| compound | symmetry | case | lab value | functional | remark | result |
|---|---|---|---|---|---|---|
| Ga₂NP | Pmm2 | - | - | PBEsol | - | heat of formation -0.31 eV per atom |
| kesterite Ag₂ZnGeS₄ | I4̄ | - | - | PBEsol | without LO-TO splitting | highest-frequency Γ mode without LO–TO splitting 363 cm-1 |
| Ba₂Au | R3̄m | same cell size and shape as Ba₂Pt | - | HSE06 | - | density of states N(E) averaged over approximately E_F ± 0.2 eV 0.867 states/eV per atom; mean Fermi velocity ⟨v_F⟩ 4.059 10⁵ m/s |
| In₃AlAs₄ | I4̄2m | - | - | LDA | - | theoretical E_gap 0.20 eV |
| YPd2Ge2 | I4/mmm | +1% uniaxial strain along [100], other dimensions held | - | TPSS | - | theoretical E_gap 0.00 eV |
| NbTa₃Si₂ | Fmm2 | - | - | PBEsol | - | K_0 222 GPa |
| Cu₂ZnGa₂Se₅ | Cm | - | - | PBEsol | - | G_VRH 29.67 GPa; E_Hill 77.86 GPa; Hill-averaged Poisson ratio 0.312; longitudinal wave speed c_L in a polycrystal 4.417 km/s; S-wave velocity of the polycrystalline material 2.309 km/s; θ_D^el 275.8 K |
| 3R-InSe | - | under uniaxial strain of -2.4% in the [112̄0] direction, other dimensions fixed | unstrained InSe (rhombohedral, R3m): smallest direct gap = 1.35 eV | LDA | - | theoretical direct gap E_g,dir 0.324 eV |
| SrCaAgSb | F-43m | - | - | HLE17 | doubtful: the gap is so narrow that the bands may be inverted | m_h* (harmonic average over directions) 0.111 m₀ |
| In₂TaNbO₈ | P2 | under biaxial strain of +0.75% in the (010) plane | - | PBEsol | - | lowest zone-centre optic mode frequency (negative when imaginary) 109.8 cm-1; ⟨ε_∞⟩ 5.171; polarization-averaged long-wavelength refractive index 2.274 |
| V₄Cr | R3̄m | shear strain of +1.5% between the [112̄0] and [0001] directions | - | HSE06 | - | density of states N(E) averaged over approximately E_F ± 0.2 eV 0.917 states/eV per atom; strain energy per atom 0.471 meV/atom; shear stress σ_s 0.866 GPa |
| Rb₄MgP₂ | R3̄m | - | - | r2SCAN | - | lowest zone-centre optic mode frequency (negative when imaginary) 39.05 cm-1; average κ_L at 300 K 0.835 W/(m·K); κ_L perpendicular to c at 300 K 0.910 W/(m·K); c-axis phonon thermal conductivity κ_ph at T = 300 K 0.684 W/(m·K); mean phonon thermal conductivity κ_ph at 300 K, excluding phonon-isotope scattering 0.836 W/(m·K) |
| BaSr₃AsSbBr₂ | Pm | - | - | r2SCAN | doubtful | m_h* (harmonic average over directions) 0.651 m₀ |
| VFe₂ | Immm | - | - | PBEsol | doubtful | K_0 212 GPa |
| MoPt3Al2 | P4/mmm | on the lattice of MoRh3Al2 | - | PBEsol | without LO-TO splitting | highest-frequency Γ mode without LO–TO splitting 380 cm-1 |
| SnSi₃Ge₆ | Cm | - | - | CAM-B3LYP | - | lowest zone-centre optic mode frequency (negative when imaginary) 80.04 cm-1 |
| YCoZnAl2 | I4mm | - | - | HSE12s | - | lowest zone-centre optic mode frequency (negative when imaginary) 97.54 cm-1 |
| MgLaNiSi₂ | I4̄m2 | - | - | r2SCAN | - | density of states N(E) averaged over approximately E_F ± 0.2 eV 0.293 states/eV per atom; c-axis unscreened plasma energy 3.271 eV; orientationally averaged ρλ figure of merit 21.17 10⁻¹⁶ Ω m²; bulk resistivity × MFP, basal plane 20.23 10⁻¹⁶ Ω m²; ρλ figure of merit for c-axis transport 23.35 10⁻¹⁶ Ω m² |
| Sr₂PtAl | R3m | -2% strain applied along the [112̄0] axis | - | PBEsol | - | lowest zone-centre optic mode frequency (negative when imaginary) 67.52 cm-1 |
| Mn2CoZn | P4mm | at 5 GPa | - | LAK | - | magnetic moment per atom 2.12 μ_B/atom |
| CaAg₃Al₂ | Cmmm | - | - | PBEsol | - | heat of formation -0.30 eV per atom |
| Mn4Pd4BiSb3 | P-43m | - | - | HSE06 | - | volume 20.6 Å³/atom |
| Ba₂BiI | R3̄m | - | - | r2SCAN | - | volume 47.4 Å³/atom |
| Cs5AuO2S | P4/mmm | - | - | GW (G0W0 from HSE06) | - | theoretical E_gap 2.49 eV |
| InGa₅Sb₆ | P3m1 | - | - | r2SCAN+D3(BJ) | - | volume 29.4 Å³/atom |
| RaAlInTe₄ | I222 | -2.4% strain applied along the [100] axis | - | PET-MAD-S 1.6 (machine-learned potential) | - | lowest zone-centre optic mode frequency (negative when imaginary) 18.37 cm-1 |
| InGa₂AlSb₄ | I4̄ | +3% strain applied along the [110] axis | - | r2SCAN | - | lowest zone-centre optic mode frequency (negative when imaginary) 56.22 cm-1 |
| TiW3CN3 | Amm2 | - | - | MACE-MPA-0 (machine-learned potential) | - | G_VRH 187.4 GPa; E_Hill 490.8 GPa; Hill-averaged Poisson ratio 0.309; longitudinal wave speed c_L in a polycrystal 7.056 km/s; S-wave velocity of the polycrystalline material 3.707 km/s; θ_D^el 573.9 K |
| CaPd₃B | P4mm | - | - | r2SCAN | - | heat of formation -0.58 eV per atom |
| TaPt₂ | I4/mmm | - | - | PET-OMat-S (machine-learned potential) | - | C44 88.86 GPa; Hill-averaged Poisson ratio 0.363 |
| Tl₂ZrCl₄IBr | Cm | under biaxial strain of +3% in the (001) plane | - | PET-OMat-S (machine-learned potential) | - | volume 35.7 Å³/atom |
| YSn₂N₃ | I4/mmm | - | - | LDA (VWN) | - | density of states N(E) averaged over approximately E_F ± 0.2 eV 0.300 states/eV per atom |